monoclinic (P21/c) ZrO2 with Ba on 3.12% of the cation sites and Mo on 3.12% of the cation sites, stress-free, one quasi-random Zr30BaMoO64 cell | r2SCAN+rVV10 (remark: not checked against measurements) | direction-averaged optical permittivity: 5.04